{"formula": "GaAl₆P₄As₃", "sg": "R3m, no. 160", "case": "neutral interstitial hydrogen (Hᵢ), 42-atom supercell, elemental reference states", "xc": "DFT-PBEsol", "defect formation energy [eV]": 1.6}
{"formula": "AgCuIn4", "sg": "Cccm", "case": "neutral In-on-Ag antisite, 36-atom cell", "xc": "DFT-HSE06", "density of electronic states g(E) within roughly 0.4 eV on either side of the Fermi level [states/eV per atom]": 0.321}
{"formula": "HfZr₂S₃Se₃", "sg": "Cm, no. 8", "case": "free-standing 2D crystal, thickness of 2 layers", "xc": "HSE06+D3(BJ)", "remark": "doubtful", "E_vac − E_CBM [eV]": 4.9}
{"formula": "Sc₅Ir₄Pd (110)", "sg": "P4/mmm, no. 123", "case": "thickness t = 6.7 Å", "xc": "PET-OMAD-S (machine-learned potential)", "surface formation energy [J m-2]": 1.8}
{"formula": "Na₂PdCl₆", "sg": "R3̄, no. 148", "case": "free-standing 2D crystal, thickness of 3 layers", "xc": "HSE06+D3", "IP [eV]": 8.7}
{"formula": "Sr₂AgCu₃Sb₄", "sg": "C222, no. 21", "xc": "DFT-PBEsol", "lattice parameter a [angstrom]": 6.449, "unit-cell parameter b [angstrom]": 6.460, "lattice parameter c [angstrom]": 10.83}
{"formula": "Y2AgSn", "sg": "P4/mmm", "case": "Au substituting for Ag, 1 in 8", "xc": "r²SCAN+rVV10", "energy of substitution [eV]": -0.9}
{"formula": "Sn₂GeSi₉", "sg": "P1, no. 1", "case": "neutral germanium-on-silicon antisite (Ge_Si) (site 6 of 9), 24-atom supercell, elemental reference states", "xc": "r²SCAN-L", "remark": "doubtful: it includes the strain energy of another functional's geometry", "defect formation energy [eV]": 0.0}